First-principles data

Calculations on rock-salt VN (Fm-3m) with GGA-PBE (remark: without LO-TO splitting) yield a highest-frequency Γ mode without LO–TO splitting of 359 1/cm.
With MACE-MPA-0 (machine-learned potential), we obtain for KPb2O6I (#225) (remark: without LO-TO splitting) a highest-frequency Γ mode without LO–TO splitting of 717 1/cm.